First-principles data

Q: What does r2SCAN give for BaTiV2O8 [P-3m1]?
A: The unit-cell edge length a is 5.505 Å and the unit-cell parameter c is 7.117 Å.

Q: What does PBEsol give for Y$_3$Ru$_2$Ni [P4/mmm, no. 123]?
A: The electronic density of states near the Fermi level (within about 0.2 eV) is 0.374 states/eV per atom, the Hill-averaged shear modulus G$_H$ is 48.57 GPa, the modulus of elasticity (Hill average) is 127.5 GPa, the C11 is 205.2 GPa, the C12 is 65.83 GPa and the C13 is 71.40 GPa.

Task: estimate the PET-MAD-S 1.6 (machine-learned potential) result for the P$_\text{i}^{×}$ defect in Y$_6$As$_2$PTe$_3$ [P$\bar{1}$, no. 2] (36-atom supercell, elemental reference states).
Answer: energy of formation 1.19 eV

Task: estimate the HSE06 result for Pd$_3$Pt$_2$Ag$_3$ [Amm2, no. 38].
Answer: calculated band gap 0.00 eV

Q: What does r2SCAN give for Nb$_7$Mo [P4/mmm, no. 123]?
A: The electronic density of states near the Fermi level (within about 0.4 eV) is 1.231 states/eV per atom.

Q: What does r2SCAN give for ordered Li$_4$OBr$_{1.5}$Cl$_{0.5}$ [Amm2, no. 38]?
A: The electron band mass is 0.48 m_0.

Task: estimate the PBEsol result for a (0001)-oriented surface of Pd$_3$In [P6$_3$/mmc, no. 194] (15.9-Å-thick slab).
Answer: WF 4.91 eV

Task: estimate the GAM result for the K$_\text{Nb}$ defect (8-fold site) in gamma-Nb$_5$Si$_3$ (1 of 20 replaced).
Answer: electronic density of states near the Fermi level (within about 0.4 eV) 0.709 states/eV per atom